Computed values

amorphous SiO2 with 4.1 OH per nm², N atom (in C12H34N4Zr; bonded to H, 2 C and Zr; donating an H bond to O) of reacted Zr(NEtMe)4 (turned into C12H34N4Zr (with H2 from the slab, on O)), coverage 0.69 per nm² by r²SCAN ΔSCF on r²SCAN+rVV10 geometries (remark: not checked against measurements; one small patch, and a learned potential made the glass; the surface is metastable, as it has a lower form; other products may be lower) => shift in nitrogen 1s binding energy from that of nitrogen bonded to 2 C and Zr in gaseous tetrakis(ethylmethylamino)zirconium 2.50 eV, initial-state part of the N 1s shift (relative to N bonded to 2 C and Zr in gaseous Zr(NEtMe)4) 2.53 eV, final-state (screening) part of the N 1s shift (relative to N bonded to 2 C and Zr in gaseous Zr(NEtMe)4) -0.03 eV
beta-trisilicon tetranitride (P63/m), O_i–P_Si pair, charge -1, atom: N with 1 P at 1.69 Å and 2 Si at 1.76 to 1.77 Å, 1.7 Å from the defect by PBEsol ΔSCF on r²SCAN geometries (remark: such values missed their lab check) => N 1s XPS chemical shift vs. the equivalent site in the defect-free crystal 0.04 eV, N 1s core-level binding energy shift relative to the average over N sites in the perfect crystal 0.14 eV